Vacancy-mediated migration of Be in hafnium nitride (space group Fm-3m) (on the N sublattice, in a pair with one N vacancy) was studied in r2SCAN meta-GGA (remark: this method missed its lab check), where its activation energy of diffusion at a fixed vacancy concentration equals 3.87 eV.
Within r2SCAN meta-GGA, vacancy-mediated migration of Nb in trinickel silicide (space group Pm-3m) (on the Ni sublattice, in a pair with one Ni vacancy) (remark: this method missed its lab check; an upper bound) is found to have an activation energy of diffusion at a fixed vacancy concentration of 0.71 eV.
Vacancy-mediated migration of Fe in hafnium diboride (space group P6/mmm) (on the Hf sublattice, in a pair with one Hf vacancy) was studied in optB86b-vdW on r2SCAN geometries (remark: the same calculation in r2SCAN missed its lab check; may not be converged with the cell's size; an upper bound), where its activation energy of diffusion at a fixed vacancy concentration equals 4.95 eV.
Within RPBE on r2SCAN geometries, vacancy-mediated migration of Nb in pentatitanium trisilicide (space group P6_3/mcm) (on the Ti sublattice, in a pair with one Ti vacancy) (remark: the same calculation in r2SCAN missed its lab check) is found to have an activation energy of diffusion at a fixed vacancy concentration of 2.82 eV.
Vacancy-mediated migration of Bi in niobium nitride (space group P-6m2) (on the Nb sublattice, in a pair with one Nb vacancy) was studied in RPBE on r2SCAN geometries (remark: the same calculation in r2SCAN missed its lab check), where its activation energy of diffusion at a fixed vacancy concentration equals 2.36 eV.
Vacancy-mediated migration of W in purple plague (space group Fm-3m) (on the Al sublattice, in a pair with one Al vacancy) was studied in PBEsol on r2SCAN geometries (remark: the same calculation in r2SCAN missed its lab check), where its activation energy of diffusion at a fixed vacancy concentration equals 1.32 eV.
Within PBEsol on r2SCAN geometries, vacancy-mediated migration of Bi in zirconium carbide (space group Fm-3m) (on the Zr sublattice, in a pair with one Zr vacancy) (remark: the same calculation in r2SCAN missed its lab check; an upper bound; a lower path may be missing) is found to have an activation energy of diffusion at a fixed vacancy concentration of 2.46 eV.
Within optB86b-vdW on r2SCAN geometries, vacancy-mediated migration of Sn in divanadium nitride (space group P-31m) (substituting for V, as a complex with a vacant V site) (remark: the same calculation in r2SCAN missed its lab check) is found to have an activation energy of diffusion at a fixed vacancy concentration of 2.17 eV.
Li migration by the vacancy mechanism in ZrB2 (space group P6/mmm) (on Zr's site, paired with a vacancy of Zr) was studied in PBEsol on r2SCAN geometries (remark: the same calculation in r2SCAN missed its lab check; may not be converged with the cell's size; a lower, disordered structure isn't counted), where its activation energy of diffusion at a fixed vacancy concentration equals 5.06 eV.
Within RPBE on r2SCAN geometries, La migration by the vacancy mechanism in RuTi (space group Pm-3m) (starting from La on Ru's site and a vacancy of Ru, whose lowest pair has La moved to Ti's site) (remark: the same calculation in r2SCAN missed its lab check; a structure wasn't relaxed in its final electronic state; may not be converged with the cell's size; an upper bound) is found to have an activation energy of diffusion at a fixed vacancy concentration of 2.91 eV.
Vacancy-mediated migration of Mo in Ni2Al3 (space group P-3m1) (on the Al sublattice, in a pair with one Al vacancy) was studied in PBEsol on r2SCAN geometries (remark: the same calculation in r2SCAN missed its lab check), where its activation energy of diffusion at a fixed vacancy concentration equals 0.75 eV.
Within PBEsol on r2SCAN geometries, La migration by the vacancy mechanism in ScAl (space group Pm-3m) (starting from La on Al's site and a vacancy of Al, whose lowest pair has La moved to Sc's site) (remark: the same calculation in r2SCAN missed its lab check; the whole cell distorts, so it may depend on the cell's size; may not be converged with the cell's size; an upper bound) is found to have an activation energy of diffusion at a fixed vacancy concentration of 2.01 eV.
Vacancy-mediated migration of Pd in zirconium nitride (space group Fm-3m) (on the N sublattice, in a pair with one N vacancy) was studied in r2SCAN meta-GGA (remark: this method missed its lab check), where its activation energy of diffusion at a fixed vacancy concentration equals 3.35 eV.
Vacancy-mediated migration of Rh in tantalum carbide (space group Fm-3m) (on the C sublattice, in a pair with one C vacancy) was studied in RPBE on r2SCAN geometries (remark: the same calculation in r2SCAN missed its lab check), where its activation energy of diffusion at a fixed vacancy concentration equals 2.69 eV.
Within optB86b-vdW on r2SCAN geometries, vacancy-mediated migration of Na in tantalum nitride (space group P-62m) (on the Ta sublattice, in a pair with one Ta vacancy) (remark: the same calculation in r2SCAN missed its lab check; may not be converged with the cell's size) is found to have an activation energy of diffusion at a fixed vacancy concentration of 4.48 eV.
Within PBEsol on r2SCAN geometries, vacancy-mediated migration of Sb in dimolybdenum carbide (space group Pbcn) (replacing molybdenum, paired with a molybdenum vacancy, with a < c < b) (remark: the same calculation in r2SCAN missed its lab check) is found to have an activation energy of diffusion at a fixed vacancy concentration of 2.13 eV.
Au migration by the vacancy mechanism in Ru2Al3 (space group I4/mmm) (starting from Au on Al's site and a vacancy of Al, whose lowest pair has Au moved to Ru's site) was studied in r2SCAN meta-GGA (remark: this method missed its lab check; an upper bound), where its activation energy of diffusion at a fixed vacancy concentration equals 0.82 eV.
Within optB86b-vdW on r2SCAN geometries, vacancy-mediated migration of Ni in Ti2CN (space group I4_1/amd) (ordered compound, not a random alloy, X_Ti–V_Ti pair (X = migrating atom)) (remark: the same calculation in r2SCAN missed its lab check) is found to have an activation energy of diffusion at a fixed vacancy concentration of 3.19 eV.
Cd migration by the vacancy mechanism in Ti2AlC (space group P63/mmc) (on Al's site, paired with a vacancy of Al) was studied in PBEsol on r2SCAN geometries (remark: the same calculation in r2SCAN missed its lab check), where its activation energy of diffusion at a fixed vacancy concentration equals 0.72 eV.
Within RPBE on r2SCAN geometries, vacancy-mediated migration of Zr in tungsten carbide (space group P-6m2) (on the W sublattice, in a pair with one W vacancy) (remark: the same calculation in r2SCAN missed its lab check; may not be converged with the cell's size) is found to have an activation energy of diffusion at a fixed vacancy concentration of 3.15 eV.
Vacancy-mediated migration of Ti in tantalum hemicarbide (space group P-3m1) (on the Ta sublattice, in a pair with one Ta vacancy) was studied in r2SCAN meta-GGA (remark: this method missed its lab check), where its activation energy of diffusion at a fixed vacancy concentration equals 3.29 eV.
Vacancy-mediated migration of Ag in palladium silicide (space group P-62m) (on the Pd sublattice, in a pair with one Pd vacancy) was studied in PBEsol on r2SCAN geometries (remark: the same calculation in r2SCAN missed its lab check), where its activation energy of diffusion at a fixed vacancy concentration equals 1.43 eV.
Vacancy-mediated migration of Be in Ta2AlC (space group P6_3/mmc) (on the Al sublattice, in a pair with one Al vacancy) was studied in optB86b-vdW on r2SCAN geometries (remark: the same calculation in r2SCAN missed its lab check), where its activation energy of diffusion at a fixed vacancy concentration equals 0.74 eV.
Within r2SCAN meta-GGA, vacancy-mediated migration of Zr in iridium oxide (space group P4_2/mnm) (on the Ir sublattice, in a pair with one Ir vacancy) (remark: this method missed its lab check; a structure wasn't relaxed in its final electronic state) is found to have an activation energy of diffusion at a fixed vacancy concentration of 4.73 eV.